Calculated properties

| crystal | case | functional | remark | C_Q(¹⁷O) [MHz] | η (EFG) |
|---|---|---|---|---|---|
| InGaZnO4 quenched into the amorphous state at 3 K ps⁻¹ | O atom (bonded to 1 In, 1 Ga and 1 Zn; 3.64 Å from the defect) at an O vacancy (charge +2; the missing O was bonded to 2 In, 1 Ga and 1 Zn; nearest metals In at 2.4 Å, In at 2.5 Å, Zn at 2.5 Å, Ga at 2.9 Å and Ga at 3.4 Å) | DFT (r2SCAN) | such values missed their lab check; a learned potential made the glass | 4.48 | 0.48 |